Nb₄SrBaO₁₂ (P2/m), biaxially strained by +2.4% in the (100) plane, cell otherwise fixed by BEEF-vdW → electron effective mass 0.84 m_0
Ba2SrUO6 (Fm-3m) by GGA-PBEsol → V/N 17.3 A^3/atom
PdRuSi (P4/nmm) by r²SCAN → formation energy -0.33 eV per atom
MgHg2Zn3Te6 (P3m1) by HLE16 → harmonic mean of the directional hole effective masses 0.338 m_0
BiPbSbTe₄ (P2₁/m) by GLLB-SC → theoretical E_gap 0.90 eV
GaCu₂Mn (F4̄3m) by WC → magnetization M 0.84 Bohr magnetons per atom
WLuMg₂O₆ (C2/m) by OFR2 → theoretical E_gap 0.00 eV
WV₃ (Immm) by RPA@r2SCAN → formation energy -0.02 eV per atom
PbZn5S5Se (P3m1) by WC → formation energy -0.68 eV per atom
CH₃SnNO (Pnma) by r2SCAN+D3(BJ) → electron effective mass 1.23 m_0
C₈H₁₆N₂O₈S₂ (P1̄), under 6 GPa by rVV10 (remark: doubtful: the cell isn't fully relaxed) → lowest zone-centre optic mode frequency (negative when imaginary) 54.67 cm⁻¹
Re3Cr2 (P4/mmm) by WC (remark: doubtful: it includes the strain energy of another functional's geometry) → formation energy 0.10 eV per atom
Cs₂SiF₆ (Fm3̄m) by GW (G₀W₀@PBEsol) → theoretical E_gap 10.75 eV
Be₂Hg₂MgS₅ (I4̄m2) by GGA-PBEsol → electron effective mass 0.17 m_0
α-cristobalite GeO₂ (P4₁2₁2), uniaxial ε_[100] = +2%, ε⊥ = 0 by SCAN+rVV10 → theoretical E_gap 4.03 eV; vs experiment: unstrained GeO2 (rutile, P42/mnm): band gap = 4.68 eV
AuBe5-type Ni₅U, ε_biax = +3% in the (001) plane by LDA+SOC → lowest zone-centre optic mode frequency (negative when imaginary) 76.78 cm⁻¹